ZrTi2Si3O12 (space group P1, No. 1) by DFT (PBEsol) (remark: doubtful) => hole mass (harmonic mean over directions) 3.106 m_e
villiaumite (NaF) by r2SCAN meta-GGA => hole mass (harmonic mean over directions) 2.452 m_e
WSSe (space group P-3m1, No. 164), two-dimensional crystal, 3 ML by PBE+D3(BJ) => hole mass (harmonic mean over directions) 0.673 m_e
In5Al2GaTe8 (space group C2, No. 5) by r2SCAN meta-GGA => hole mass (harmonic mean over directions) 0.289 m_e
PbHgTe2 (space group R3m) by SCAN => hole mass (harmonic mean over directions) 0.402 m_e
ordered In0.75Al0.25Se (space group P3m1, No. 156) by rev-vdW-DF2 => hole mass (harmonic mean over directions) 0.186 m_e
GaAl4P5 (space group I-4m2) by BLYP+D3 => hole mass (harmonic mean over directions) 0.323 m_e
WTeS (space group C2/m, No. 12), two-dimensional crystal, layer number N = 1 by rev-vdW-DF2 => hole mass (harmonic mean over directions) 1.694 m_e
Ta4Nb2O15 (space group Cm, No. 8) by r2SCAN meta-GGA => hole mass (harmonic mean over directions) 2.013 m_e, energy of mixing from Ta2O5 and Nb2O5 in the Cm structure 2.784 meV/atom
MoWSe6 (space group P4cc) by GFN1-xTB (tight binding) => hole mass (harmonic mean over directions) 0.813 m_e, highest zone-centre vibration of the computed cell 397.9 cm⁻¹
Zn2Cd2TeSe2S (space group P2) by PBE+D3 => hole mass (harmonic mean over directions) 0.191 m_e
Cd3ZnTe3Se (space group Amm2, No. 38) by r2SCAN meta-GGA => hole mass (harmonic mean over directions) 0.223 m_e, energy of mixing from Cd3ZnTe4 and Cd3ZnSe4 in the Amm2 structure -1.552 meV/atom
beta-GaSe, two-dimensional crystal, layer number N = 1 by PBE+D3(BJ) => hole mass (harmonic mean over directions) 3.045 m_e
WMo2S3Se3 (space group Cm, No. 8) by PBE+D3(BJ) => hole mass (harmonic mean over directions) 0.745 m_e
ZnSiO3 (space group C2/m, No. 12) by AM05 (remark: doubtful) => hole mass (harmonic mean over directions) 2.019 m_e
AlIn3GaP3As2 (space group Pm, No. 6) by DFT-LDA (remark: doubtful: the gap is so narrow that the bands may be inverted) => hole mass (harmonic mean over directions) 0.122 m_e